Relaxed structures from a DFT study of interstitial Cl near the interface of amorphous HfO2 on amorphous In3GaZn2O8

They can include metastable forms and reference structures, such as a clean host or a free molecule. Learned potentials proposed many of the starting structures, and made any amorphous part.

A periodic cell (ClGa10Hf40In30O160Zn20, net moment 1 μB), relaxed in r2SCAN:
261
Lattice="11 0 0 0 11 0 0 0 26.6804" pbc="T T T"
O 7.929 1.003 0.014
In 1.787 9.2 0.114
O 4.359 5.789 0.32
Cl 7.373 7.195 0.271
O 4.735 0.227 0.668
Ga 0.77 4.079 0.696
O 10.366 5.445 0.847
O 3.51 8.245 0.838
In 9.645 1.805 0.985
Zn 5.029 2.042 1.076
O 0.41 7.736 1.052
O 7.008 9.68 1.398
O 7.087 4.728 1.528
In 9.937 9.382 1.828
In 1.97 0.957 1.931
O 0.576 2.583 1.856
O 1.899 5.053 1.913
O 0.899 10.147 1.856
In 4.779 9.616 1.991
In 3.696 6.5 2.137
Zn 7.205 0.403 2.289
O 3.529 2.285 2.424
In 8.841 5.234 2.386
Ga 0.738 6.452 2.402
O 9.213 0.26 2.466
O 8.997 7.574 2.495
Zn 7.152 8.11 2.609
Zn 5.873 4.026 2.722
O 6.23 2.12 2.76
O 9.157 3.109 2.826
O 5.275 7.686 2.957
O 3.171 10.538 3.09
Zn 2.918 3.848 3.324
O 2.111 7.314 3.307
O 4.532 5.041 3.567
O 5.83 10.645 3.636
O 10.601 5.711 3.653
Zn 4.441 1.051 3.793
In 1.714 9.258 3.832
Zn 7.766 2.395 4.01
In 10.969 3.442 4.007
O 10.558 9.185 4.036
O 0.69 1.366 4.264
O 7.912 5.635 4.296
In 10.014 0.159 4.554
In 9.37 7.389 4.611
O 7.311 8.153 4.71
In 5.715 6.569 4.771
O 1.854 3.872 4.908
O 8.075 0.685 4.994
In 6.668 9.952 5.412
O 3.582 1.395 5.46
O 7.056 3.088 5.707
O 9.791 3.68 5.704
O 3.856 6.876 5.838
Ga 8.096 4.65 5.883
O 1.944 9.155 5.909
In 1.601 1.407 6.193
In 2.617 5.229 6.296
O 6.315 5.484 6.401
O 10.777 0.112 6.55
O 9.88 7.974 6.527
O 4.797 9.685 6.461
Ga 3.438 8.427 6.713
Ga 4.266 0.424 6.871
Zn 5.495 3.546 6.896
In 7.669 1.435 6.997
Zn 0.32 9.215 6.955
O 7.546 10.348 7.247
O 5.602 1.535 7.432
O 8.778 5.353 7.492
O 0.996 5.596 7.483
O 3.82 4.162 7.552
In 10.555 4.033 7.708
O 2.728 0.401 7.85
O 0.885 2.37 7.935
Ga 9.122 7.113 7.926
O 9.105 2.328 8.131
Zn 6.488 6.004 8.21
O 3.015 8.09 8.515
In 10.387 0.598 8.576
O 7.531 7.608 8.744
O 6.365 4.019 8.812
O 0.55 9.739 8.878
Zn 1.387 6.706 9.029
In 7.051 9.717 9.14
O 10.37 7.045 9.276
Zn 5.433 1.316 9.441
Zn 2.124 2.074 9.39
In 2.655 9.979 9.466
In 4.365 4.439 9.598
O 4.931 10.398 9.612
O 7.299 1.137 9.73
In 8.041 3.337 9.788
O 10.048 4.266 9.824
O 5.356 6.373 9.788
O 9.104 10.038 9.751
O 4.008 2.439 9.918
O 2.687 5.649 10.196
Ga 10.527 8.793 10.28
O 10.471 1.242 10.523
In 3.761 7.378 10.646
O 2.296 0.541 10.746
Ga 9.786 5.934 10.794
O 1.257 7.877 10.765
In 6.994 7.075 11.079
O 1.659 3.031 11.186
O 7.992 5.269 11.173
O 6.583 9.092 11.157
In 8.595 0.566 11.271
O 9.147 7.678 11.345
In 10.624 3.069 11.641
O 3.465 9.167 11.577
Ga 5.096 10.139 11.583
O 8.505 2.693 11.788
Zn 0.774 0.39 11.879
In 3.554 1.96 11.964
O 4.046 4.095 12.085
In 2.042 4.869 12.081
O 10.826 9.696 12.082
O 5.414 0.905 12.233
O 10.864 5.269 12.184
O 5.231 6.825 12.463
In 1.357 8.337 12.8
Zn 8.083 4.242 12.913
O 8.052 10.675 13.029
In 9.127 8.796 13.124
O 10.784 1.503 13.158
Ga 4.979 5.162 13.216
O 2.254 6.484 13.443
O 2.576 0.989 13.561
O 5.17 9.86 13.646
O 6.398 4.154 13.748
O 1.2 3.895 13.932
O 10.672 7.562 13.94
Zn 5.805 8.036 13.935
O 7.658 7.627 13.956
Hf 6.342 0.421 14.191
Zn 3.36 10.37 14.344
O 9.246 4.635 14.398
Hf 0.06 5.641 14.386
Zn 9.757 0.716 14.689
Hf 1.159 2.038 14.69
O 2.238 8.774 14.702
O 5.188 1.945 15.047
O 4.318 5.306 14.97
O 8.052 0.422 15.382
Hf 3.101 6.952 15.37
O 0.454 10.935 15.361
Zn 8.291 6.701 15.485
O 4.864 7.976 15.634
O 10.406 2.416 15.677
Hf 5.815 3.899 15.715
O 1.507 5.826 15.946
O 5.812 10.77 16.14
O 2.449 2.403 16.219
O 7.483 2.804 16.333
O 6.965 5.441 16.334
O 10.007 5.976 16.261
O 3.08 10.757 16.284
Hf 9.249 3.892 16.401
Hf 1.34 9.74 16.638
Hf 4.323 1.233 16.815
O 7.626 7.953 16.965
Hf 5.791 8.933 17.146
Hf 7.772 0.928 17.299
O 4.681 3.406 17.311
O 2.5 7.829 17.298
O 10.793 8.305 17.345
O 0.095 4.093 17.608
O 9.468 10.69 17.619
Hf 0.616 6.436 17.687
Hf 1.975 3.321 17.907
O 8.587 4.625 18.203
O 5.917 1.267 18.294
O 9.202 2.059 18.264
Hf 7.046 6.01 18.296
Hf 9.011 8.812 18.265
O 5.284 7.363 18.362
O 4.472 9.875 18.479
O 7.207 10.024 18.47
O 1.26 10.663 18.451
O 3.352 1.901 18.668
O 2.168 5.166 18.74
O 0.874 2.116 19.117
Hf 10.456 0.549 19.212
O 5.946 4.823 19.328
Hf 3.566 8.114 19.279
Hf 5.219 3.001 19.41
Hf 10.011 3.654 19.426
O 8.326 7.183 19.409
O 10.638 5.848 19.496
O 1.425 7.682 19.682
O 9.957 9.475 19.961
Hf 5.886 10.68 19.992
Hf 2.485 0.657 20.054
O 6.807 2.428 20.466
Hf 1.48 5.761 20.633
O 2.701 9.671 20.645
O 4.491 0.969 20.74
O 9.804 1.921 20.707
O 8.687 4.503 20.725
O 3.581 6.598 20.663
O 5.087 8.996 20.831
O 0.624 0.158 20.976
O 0.472 3.966 21.018
O 4.247 3.637 21.12
Hf 9.256 6.361 21.081
Hf 0.67 9.062 21.128
O 7.313 10.671 21.345
O 2.302 1.86 21.726
O 0.053 6.962 21.861
Hf 7.463 3.445 21.966
O 7.949 7.637 21.98
Hf 0.314 2.118 22.068
Hf 4.335 5.389 22.152
O 6.353 5.18 22.308
O 2.23 5.595 22.522
Hf 3.891 9.06 22.456
Hf 8.215 9.529 22.602
Hf 4.15 2.021 22.7
O 1.927 8.517 22.7
O 10.206 9.425 22.753
O 8.807 5.377 23.026
O 6.185 2.344 23.22
O 4.306 10.83 23.171
O 8.894 2.609 23.251
O 4.818 7.408 23.272
O 4.001 3.984 23.614
O 0.563 0.647 23.711
Hf 7.124 6.608 23.651
O 0.442 3.219 23.785
Hf 1.359 6.881 23.775
O 7.391 8.624 24.237
O 8.57 10.917 24.271
O 3.223 1.665 24.525
Hf 9.72 4.162 24.489
Hf 7.504 1.759 24.717
Hf 10.457 10.259 24.686
O 10.965 5.867 24.859
O 6.112 0.362 25.047
O 5.74 5.826 24.974
O 2.795 6.292 25.023
O 3.156 9.09 24.98
O 8.534 6.234 25.148
O 0.449 8.42 25.159
Hf 1.208 1.841 25.256
O 8.002 3.585 25.431
Hf 4.132 10.879 25.362
Hf 3.822 4.358 25.565
Hf 4.418 7.424 25.613
O 5.449 9.115 25.909
Hf 7.279 9.907 25.996
O 10.8 0.575 26.179
O 10.565 3.137 26.168
O 2.144 3.518 26.228
Hf 10.096 7.111 26.225
O 5.257 3.187 26.283
Zn 6.655 4.66 26.367
O 9.345 9.184 26.356
O 2.299 0.32 26.462

A periodic cell (ClGa10Hf40In30O160Zn20, charge +1), relaxed in r2SCAN:
261
Lattice="11 0 0 0 11 0 0 0 26.6804" pbc="T T T"
O 4.233 5.633 0.245
In 1.702 9.262 0.251
O 4.839 0.096 0.548
Cl 6.621 7.098 0.62
Ga 0.814 4.093 0.748
O 3.438 8.232 0.675
O 10.475 5.475 0.906
In 9.614 1.863 0.966
Zn 4.936 1.932 1.114
O 0.312 7.828 1.137
O 7.107 5.117 1.349
O 7.519 9.704 1.472
In 9.769 9.41 1.831
O 1.93 5.077 1.949
O 0.788 10.255 1.9
O 0.51 2.689 1.972
In 3.678 6.516 2.032
In 4.614 9.601 1.961
Zn 7.229 0.473 2.252
In 1.737 1.049 2.395
In 8.873 5.309 2.397
Ga 0.718 6.464 2.398
O 9.267 0.421 2.503
O 3.497 2.216 2.483
Zn 5.957 4.123 2.493
O 8.887 7.507 2.454
O 6.312 2.248 2.591
Zn 7.071 8.232 2.706
O 9.069 3.219 2.786
O 5.118 7.81 3.012
O 3.081 10.506 3.123
O 2.113 7.356 3.229
Zn 2.999 3.897 3.316
O 4.615 5.075 3.424
O 5.802 10.69 3.495
O 10.602 5.769 3.703
In 1.576 9.218 3.824
Zn 4.364 0.975 3.856
Zn 7.718 2.467 4.015
In 10.943 3.528 4.032
O 10.41 9.196 4.005
O 0.669 1.355 4.302
O 7.858 5.63 4.291
In 9.922 0.183 4.57
In 9.291 7.394 4.609
O 7.233 8.174 4.718
O 1.862 3.924 4.843
In 5.629 6.575 4.759
O 7.968 0.717 4.968
In 6.587 9.995 5.367
O 3.515 1.351 5.502
O 7 3.111 5.726
O 9.735 3.649 5.689
O 3.756 6.88 5.763
Ga 8.037 4.671 5.899
O 1.846 9.231 5.87
In 1.551 1.258 6.265
In 2.558 5.228 6.309
O 6.272 5.542 6.409
O 4.727 9.69 6.38
O 10.684 0.093 6.539
O 9.822 7.95 6.528
Ga 3.345 8.442 6.638
Ga 4.228 0.401 6.933
Zn 5.457 3.566 6.926
In 7.61 1.442 7.013
Zn 0.252 9.187 6.979
O 7.469 10.35 7.215
O 5.548 1.548 7.439
O 8.764 5.32 7.494
O 0.947 5.569 7.5
O 3.788 4.199 7.562
In 10.531 3.999 7.707
O 2.694 0.324 7.906
O 0.85 2.317 7.946
Ga 9.107 7.068 7.943
O 9.071 2.332 8.116
Zn 6.353 6.055 8.228
O 2.894 8.073 8.385
In 10.318 0.588 8.584
O 6.314 4.065 8.819
O 7.507 7.578 8.756
O 0.479 9.753 8.861
Zn 1.433 6.738 9.012
In 7.007 9.687 9.113
O 10.377 7.04 9.282
Zn 2.11 1.979 9.389
Zn 5.402 1.306 9.458
In 2.608 9.827 9.537
In 4.306 4.455 9.616
O 4.942 10.378 9.598
O 7.275 1.187 9.698
O 9.043 10.037 9.736
In 8 3.364 9.778
O 10.029 4.252 9.822
O 3.975 2.436 9.908
O 5.271 6.413 9.854
O 2.63 5.654 10.241
Ga 10.489 8.803 10.269
O 10.43 1.215 10.53
O 2.292 0.474 10.748
O 1.298 8.009 10.724
Ga 9.785 5.922 10.788
In 6.998 7.076 11.039
In 3.738 7.229 11.058
O 1.644 2.979 11.204
O 7.989 5.266 11.17
O 6.62 9.101 11.174
In 8.527 0.566 11.254
O 9.15 7.671 11.345
In 10.595 3.046 11.609
O 3.507 9.17 11.615
Ga 5.125 10.132 11.575
O 8.48 2.69 11.777
Zn 0.755 0.391 11.865
In 3.554 1.929 11.95
O 4.055 4.089 12.076
In 2.023 4.81 12.116
O 10.794 9.704 12.085
O 5.428 0.898 12.223
O 10.86 5.258 12.183
O 5.357 6.79 12.537
In 1.342 8.362 12.796
Zn 8.049 4.224 12.902
O 8.057 10.694 13.037
In 9.129 8.805 13.118
O 10.805 1.517 13.157
O 2.561 6.597 13.211
Ga 4.977 5.123 13.25
O 2.599 0.991 13.568
O 5.201 9.861 13.667
O 6.391 4.113 13.781
O 10.706 7.527 13.891
O 1.221 3.935 13.958
O 7.711 7.676 14.039
Zn 5.864 8.056 13.982
Hf 6.365 0.423 14.204
Zn 3.38 10.369 14.332
O 9.204 4.603 14.402
Hf 10.981 5.609 14.374
Zn 9.782 0.715 14.679
Hf 1.179 2.039 14.683
O 2.238 8.777 14.689
O 4.314 5.295 14.992
O 5.204 1.933 15.073
Hf 3.149 6.989 15.337
O 8.084 0.429 15.388
O 0.488 10.947 15.367
Zn 8.285 6.706 15.546
O 10.43 2.417 15.666
Hf 5.82 3.898 15.75
O 4.903 7.982 15.67
O 1.497 5.919 15.828
O 2.477 2.376 16.206
O 10.005 5.962 16.25
O 5.863 10.761 16.161
O 3.123 10.718 16.287
O 7.488 2.805 16.358
Hf 9.257 3.866 16.406
O 6.948 5.453 16.37
Hf 1.367 9.738 16.644
Hf 4.351 1.201 16.825
O 7.661 7.952 17.024
Hf 5.835 8.942 17.189
Hf 7.803 0.919 17.305
O 4.665 3.415 17.335
O 2.533 7.827 17.291
O 10.821 8.292 17.352
O 0.154 4.108 17.567
Hf 0.652 6.42 17.633
O 9.504 10.681 17.636
Hf 2.036 3.31 17.887
O 9.249 2.071 18.238
O 8.637 4.644 18.192
O 5.954 1.271 18.284
Hf 7.082 6.014 18.335
Hf 9.059 8.807 18.307
O 5.329 7.382 18.406
O 4.524 9.902 18.522
O 7.255 10.036 18.521
O 1.305 10.662 18.462
O 3.374 1.874 18.654
O 2.208 5.178 18.684
O 0.903 2.132 19.102
Hf 10.499 0.556 19.209
Hf 3.6 8.146 19.297
Hf 5.255 2.982 19.4
Hf 10.072 3.662 19.397
O 6.007 4.805 19.363
O 10.695 5.858 19.477
O 8.363 7.182 19.466
O 1.485 7.706 19.709
O 10.026 9.478 19.978
Hf 5.95 10.713 20.042
Hf 2.522 0.658 20.062
O 6.839 2.367 20.47
Hf 1.557 5.758 20.583
O 3.649 6.587 20.597
O 4.531 1.028 20.704
O 9.831 1.934 20.692
O 8.722 4.48 20.686
O 2.747 9.688 20.692
O 5.145 9.055 20.914
O 0.657 0.173 20.986
O 0.497 3.986 21.017
O 4.287 3.662 21.083
Hf 9.326 6.317 21.087
Hf 0.724 9.069 21.144
O 7.36 10.647 21.436
O 2.313 1.912 21.697
Hf 7.541 3.409 21.936
O 0.13 6.962 21.856
Hf 0.33 2.132 22.059
Hf 4.46 5.471 22.114
O 8.059 7.574 22.075
O 6.47 5.139 22.354
O 2.317 5.598 22.461
Hf 3.941 9.124 22.546
Hf 4.161 2.15 22.61
Hf 8.226 9.472 22.68
O 1.987 8.568 22.781
O 10.238 9.38 22.782
O 8.936 5.313 23.021
O 4.183 0.04 23.089
O 6.217 2.308 23.224
O 4.799 7.31 23.22
O 8.932 2.545 23.251
O 4.089 4.063 23.558
O 0.609 0.65 23.694
Hf 1.391 6.84 23.694
O 0.457 3.208 23.812
Hf 7.348 6.506 23.762
O 7.348 8.554 24.317
O 8.647 10.844 24.308
Hf 9.747 4.167 24.509
Hf 7.538 1.664 24.636
O 3.271 1.906 24.57
Hf 10.583 10.224 24.66
O 0.059 5.829 24.839
O 3.851 9.145 24.775
O 6.174 0.125 24.964
O 5.836 5.783 24.959
O 2.824 6.265 24.959
Hf 4.125 0.097 25.205
O 0.619 8.425 25.187
Hf 1.176 1.843 25.279
O 8.054 3.455 25.433
O 8.582 6.166 25.402
Hf 3.805 4.19 25.527
Hf 4.457 7.287 25.458
Hf 7.441 9.912 26.059
O 2.27 0.132 26.15
O 10.765 0.579 26.18
O 10.598 3.152 26.219
Zn 6.701 4.527 26.236
Hf 10.192 7.055 26.189
O 5.282 3.088 26.311
O 2.144 3.44 26.317
O 9.364 9.048 26.26
O 5.894 8.551 26.555
O 7.927 0.955 26.658

A periodic cell (ClGa10Hf40In30O160Zn20, net moment 1 μB), relaxed in r2SCAN:
261
Lattice="11 0 0 0 11 0 0 0 26.6804" pbc="T T T"
O 5.254 3.448 0.096
O 4.155 5.876 0.29
In 1.637 9.311 0.259
O 4.847 0.122 0.482
Ga 0.798 4.113 0.737
O 3.368 8.325 0.712
In 9.462 1.958 0.84
O 10.487 5.517 0.915
Zn 4.737 1.885 1.078
O 0.277 7.877 1.117
O 8.154 3.63 1.195
Cl 6.725 6.064 1.328
O 7.488 9.709 1.472
In 9.69 9.476 1.807
In 4.617 9.616 1.905
O 0.682 10.317 1.881
O 0.333 2.765 1.968
O 1.905 5.099 1.965
Zn 5.804 4.019 2.089
In 3.605 6.594 2.121
Zn 7.154 0.499 2.225
O 9.177 0.529 2.443
In 1.6 1.115 2.363
O 3.349 2.247 2.442
In 8.855 5.235 2.434
Ga 0.655 6.488 2.361
O 8.902 7.532 2.421
Zn 7.04 8.188 2.596
O 6.105 2.189 2.687
O 5.106 7.834 2.991
O 3.017 10.551 3.022
O 8.989 3.253 3.327
Zn 3.011 3.942 3.32
O 4.651 5.042 3.333
O 2.011 7.399 3.255
O 5.742 10.669 3.472
O 10.575 5.785 3.694
Zn 4.31 0.997 3.787
In 1.513 9.294 3.782
O 10.343 9.294 4.006
Zn 7.42 2.446 4.096
In 10.975 3.602 4.119
O 0.627 1.412 4.304
O 7.873 5.673 4.341
In 9.838 0.299 4.514
In 9.26 7.448 4.571
In 5.673 6.523 4.699
O 7.211 8.184 4.654
O 1.903 3.953 4.87
O 7.876 0.707 5.003
In 6.547 9.977 5.334
O 3.475 1.337 5.463
O 3.76 6.884 5.7
O 9.806 3.761 5.804
O 1.819 9.276 5.834
O 7.028 3.128 5.864
Ga 8.074 4.686 5.934
In 1.521 1.238 6.255
In 2.58 5.259 6.333
O 6.258 5.558 6.418
O 4.696 9.694 6.354
O 10.626 0.126 6.509
O 9.809 7.93 6.518
Ga 3.317 8.445 6.571
Ga 4.203 0.405 6.889
Zn 0.204 9.216 6.925
Zn 5.461 3.587 6.969
In 7.588 1.398 7.076
O 7.415 10.31 7.216
O 5.511 1.538 7.441
O 0.969 5.579 7.534
O 3.785 4.211 7.594
O 8.715 5.317 7.587
In 10.553 4.021 7.774
O 2.686 0.33 7.897
Ga 9.1 7.072 7.949
O 0.845 2.305 7.957
O 9.063 2.33 8.147
Zn 6.351 6.063 8.233
O 2.879 8.079 8.327
In 10.328 0.602 8.578
O 7.504 7.583 8.782
O 0.462 9.757 8.826
O 6.294 4.072 8.863
Zn 1.446 6.766 9.017
In 6.986 9.678 9.121
O 10.372 7.045 9.293
Zn 5.368 1.284 9.445
Zn 2.121 1.961 9.376
In 2.602 9.812 9.511
In 4.298 4.462 9.644
O 4.911 10.359 9.622
O 7.247 1.164 9.682
O 9.034 10.036 9.736
In 7.997 3.376 9.778
O 3.967 2.436 9.917
O 10.041 4.252 9.856
O 5.266 6.428 9.868
O 2.628 5.67 10.264
Ga 10.483 8.814 10.253
O 10.423 1.209 10.535
O 2.29 0.457 10.737
O 1.307 8.044 10.699
Ga 9.789 5.931 10.803
In 7.004 7.078 11.037
In 3.751 7.225 11.104
In 8.512 0.562 11.239
O 1.642 2.97 11.212
O 7.995 5.268 11.184
O 6.611 9.101 11.188
O 9.149 7.676 11.355
In 10.591 3.037 11.622
Ga 5.112 10.128 11.588
O 3.497 9.163 11.659
O 8.468 2.684 11.771
Zn 0.755 0.388 11.857
In 3.547 1.922 11.948
O 4.056 4.088 12.081
In 2.02 4.802 12.123
O 10.797 9.702 12.084
O 5.422 0.895 12.231
O 10.863 5.261 12.197
O 5.378 6.779 12.556
In 1.351 8.368 12.784
Zn 8.048 4.217 12.908
O 8.062 10.699 13.034
In 9.138 8.81 13.124
O 10.81 1.512 13.158
O 2.572 6.599 13.2
Ga 4.983 5.113 13.26
O 2.598 0.982 13.564
O 5.212 9.858 13.677
O 6.391 4.096 13.789
O 10.72 7.526 13.89
O 1.224 3.932 13.966
Zn 5.879 8.055 13.99
O 7.726 7.682 14.053
Hf 6.367 0.426 14.207
Zn 3.386 10.362 14.327
O 9.205 4.595 14.405
Hf 10.982 5.608 14.384
Zn 9.787 0.708 14.677
Hf 1.184 2.032 14.687
O 2.243 8.771 14.683
O 4.311 5.287 14.996
O 5.199 1.928 15.082
Hf 3.149 6.988 15.339
O 8.087 0.43 15.385
O 0.492 10.938 15.364
Zn 8.289 6.694 15.553
O 10.436 2.411 15.656
O 4.906 7.976 15.668
Hf 5.815 3.89 15.762
O 1.499 5.917 15.83
O 2.482 2.366 16.207
O 5.871 10.758 16.163
O 10.006 5.953 16.255
O 3.129 10.711 16.278
O 7.485 2.801 16.352
Hf 9.262 3.853 16.412
O 6.941 5.45 16.372
Hf 1.375 9.725 16.64
Hf 4.352 1.189 16.836
O 7.658 7.944 17.021
Hf 5.834 8.937 17.189
Hf 7.804 0.915 17.304
O 4.656 3.413 17.345
O 2.536 7.822 17.279
O 10.825 8.286 17.348
O 0.169 4.105 17.563
O 9.501 10.672 17.624
Hf 0.668 6.419 17.651
Hf 2.052 3.309 17.888
O 9.268 2.075 18.192
O 8.634 4.633 18.192
O 5.958 1.272 18.289
Hf 7.083 6.008 18.338
Hf 9.06 8.796 18.301
O 5.329 7.376 18.406
O 1.315 10.651 18.449
O 4.521 9.9 18.506
O 7.254 10.028 18.512
O 3.381 1.864 18.658
O 2.225 5.173 18.697
O 0.919 2.123 19.087
Hf 10.516 0.547 19.181
Hf 3.614 8.135 19.317
Hf 5.252 2.981 19.425
Hf 10.076 3.656 19.391
O 5.998 4.806 19.359
O 10.699 5.843 19.472
O 8.376 7.171 19.455
O 1.491 7.685 19.686
O 10.022 9.468 19.969
Hf 5.945 10.704 20.033
Hf 2.532 0.656 20.075
O 6.861 2.397 20.453
O 9.839 1.908 20.635
Hf 1.554 5.744 20.603
O 4.547 1.037 20.702
O 8.731 4.47 20.694
O 3.647 6.604 20.654
O 2.749 9.677 20.675
O 5.143 9.038 20.878
O 0.659 0.159 20.971
O 0.493 3.964 21.005
O 4.3 3.668 21.127
Hf 9.326 6.308 21.101
Hf 0.728 9.049 21.132
O 7.367 10.638 21.405
O 2.315 1.902 21.701
O 0.137 6.938 21.841
Hf 7.54 3.416 21.949
Hf 0.305 2.098 22.045
O 8.024 7.541 22.043
Hf 4.438 5.467 22.189
O 6.447 5.113 22.398
O 2.298 5.558 22.482
Hf 3.947 9.077 22.535
Hf 4.162 2.14 22.64
Hf 8.252 9.436 22.615
O 1.996 8.518 22.736
O 10.266 9.352 22.754
O 4.157 0 23.045
O 8.914 5.339 23.037
O 9.028 2.513 23.137
O 6.226 2.255 23.174
O 4.909 7.311 23.228
O 0.62 0.65 23.682
O 4.128 4.052 23.651
Hf 1.414 6.836 23.736
O 0.518 3.217 23.761
Hf 7.282 6.512 23.782
O 8.663 10.814 24.196
O 7.36 8.551 24.259
Hf 9.801 4.133 24.429
Hf 7.57 1.544 24.543
O 3.31 1.851 24.582
Hf 10.564 10.232 24.648
O 3.721 9.111 24.72
O 0.008 5.857 24.818
O 6.138 0.088 24.865
O 2.867 6.261 24.933
O 5.832 5.792 25.085
Hf 4.097 0.028 25.169
O 8.016 3.424 25.194
O 0.594 8.44 25.174
Hf 1.2 1.862 25.261
O 8.492 6.189 25.476
Hf 3.829 4.391 25.613
Hf 4.537 7.409 25.588
Hf 7.318 9.814 26.035
O 10.728 0.628 26.13
O 10.633 3.194 26.137
O 2.246 0.162 26.162
Hf 10.142 7.075 26.194
O 9.314 9.057 26.235
O 2.179 3.49 26.312
Zn 6.969 4.558 26.257
O 7.856 0.911 26.536
O 5.856 8.57 26.529
